First-principles data

We ran PBEsol on Ba1 Bi1 Cu1 Se3 [No. 63] and found that its volume is 25.8 Å³ per atom. Measurements on TiNi (phase not stated) find a formation enthalpy of -67 kJ/mol, or -0.347 eV/atom (298 K). We ran MS0 on TiNi [P4/nmm] and found that its formation energy is -0.28 eV per atom. We ran HSE06 on MnPtSe4 [C2/m] and found that its magnetic moment is 0.51 μB per atom. We ran vdW-DF-C09 on Ba1 O3 Sn2 [No. 15] (remark: doubtful: it includes the strain energy of another functional's geometry) and found that its formation energy is -1.95 eV per atom.